When Zr2AlIn (I4/mmm) is calculated with PBEsol, the wavenumber of the lowest-lying optical phonon at the Brillouin zone centre (negative if imaginary) is 127.4 cm⁻¹, the phonon-limited in-plane resistivity ρab at 300 K is 17.05 uOhm cm, the c-axis electron-phonon resistivity at 300 K is 47.65 uOhm cm, the dimensionless electron–phonon coupling λel-ph is 0.394 and the electron mean free path λ (300 K) is 6.748 nm.
We ran PBEsol on FrKI2 (R-3m) (biaxially strained by +3% in the (0001) plane) and found that its wavenumber of the lowest-lying optical phonon at the Brillouin zone centre (negative if imaginary) is 45.43 cm⁻¹, its ε∞ (isotropic average) is 2.960, its zero-frequency electronic refractive index (directional average) is 1.720 and its optical anisotropy Δn (ne − no) is 0.005.
When BaZnH2O2At2 (Cm) is calculated with r2SCAN, the wavenumber of the lowest-lying optical phonon at the Brillouin zone centre (negative if imaginary) is -136.5 cm⁻¹.
We ran PET-OMat-S (machine-learned potential) on D019 WCo3 (P63/mmc) (-2% biaxial strain in the (0001) plane) and found that its wavenumber of the lowest-lying optical phonon at the Brillouin zone centre (negative if imaginary) is 110.1 cm⁻¹.
We ran SevenNet-l3i5 (machine-learned potential) on Ba2AuO4 (I4/mmm) and found that its wavenumber of the lowest-lying optical phonon at the Brillouin zone centre (negative if imaginary) is 71.75 cm⁻¹.
We ran LDA on Hg2SnSiAs4 (I-4) and found that its wavenumber of the lowest-lying optical phonon at the Brillouin zone centre (negative if imaginary) is 25.69 cm⁻¹.
We ran r2SCAN on RbCsMgBrCl3 (I4mm) (biaxially strained by +2% in the (001) plane) and found that its wavenumber of the lowest-lying optical phonon at the Brillouin zone centre (negative if imaginary) is 47.49 cm⁻¹.
When pyrite-type SiO2 is calculated with BKS (force field), the wavenumber of the lowest-lying optical phonon at the Brillouin zone centre (negative if imaginary) is 309.0 cm⁻¹.
When Cd4SSeTe2 (Pmm2) is calculated with r2SCAN+rVV10, the wavenumber of the lowest-lying optical phonon at the Brillouin zone centre (negative if imaginary) is 33.52 cm⁻¹.
We ran LDA on NiAs-type AlP (P63/mmc) (at 2 GPa) and found that its wavenumber of the lowest-lying optical phonon at the Brillouin zone centre (negative if imaginary) is 199.4 cm⁻¹.
We ran r2SCAN on SrBi2S6 (P-31m) and found that its wavenumber of the lowest-lying optical phonon at the Brillouin zone centre (negative if imaginary) is 30.74 cm⁻¹.
We ran r2SCAN on FrAu2CuSe2 (C2/m) (in the FrAu2CuS2 lattice) and found that its wavenumber of the lowest-lying optical phonon at the Brillouin zone centre (negative if imaginary) is 39.80 cm⁻¹, its ε∞ (isotropic average) is 5.706 and its zero-frequency electronic refractive index (directional average) is 2.389.
When LaCuTe (P-6m2) (in the LaPdTe lattice) is calculated with PET-OMat-S (machine-learned potential), the wavenumber of the lowest-lying optical phonon at the Brillouin zone centre (negative if imaginary) is -55.36 cm⁻¹.
We ran PBEsol on Mn4CP (I422) (in the Mn4BC lattice) and found that its wavenumber of the lowest-lying optical phonon at the Brillouin zone centre (negative if imaginary) is 197.6 cm⁻¹.
We ran PET-MAD-S 1.6 (machine-learned potential) on Nb4Co3Ir (I4/mmm) (-4.5% [110] uniaxial strain) and found that its wavenumber of the lowest-lying optical phonon at the Brillouin zone centre (negative if imaginary) is 46.64 cm⁻¹.
When SrV2O6 (C2/m) (at 6 GPa) is calculated with r2SCAN+D3(BJ), the wavenumber of the lowest-lying optical phonon at the Brillouin zone centre (negative if imaginary) is 108.7 cm⁻¹, the ε∞ (isotropic average) is 4.905 and the zero-frequency electronic refractive index (directional average) is 2.215.